Crystal & System & Functional & Bonded Cl–Ga distance [Å] & Height h above the top non-H atom of the adsorbate-free slab [Å] \\
\hline
Ru(0001) fully covered with fcc-site H & Cl atom (bonded to Ga; one of 3 alike) of intact adsorbed GaCl3, surface concentration Γ = 0.99 nm⁻² & r2SCAN+rVV10 & 2.17 & 3.5 \\